Computed values

formula & theory & remark & log10 of the upper-bound rate coefficient in s⁻¹ (300 °C, 100 Pa N$_2$ buffer gas) \\
\hline
gas-phase reaction CH3CH2NCH2 → CH2NCH2 + CH3 & a collision-limit estimate on r²SCAN-D4//PBE0-D3(BJ) with Lindemann falloff & not checked against measurements & -7.6 \\
the gas-phase reaction Pt(CH3)3Cp → Pt(CH3)2Cp + CH3 & a collision-limit estimate on ωB97M(2)//PBE0-D3(BJ) with Lindemann falloff & not checked against measurements & -2.1 \\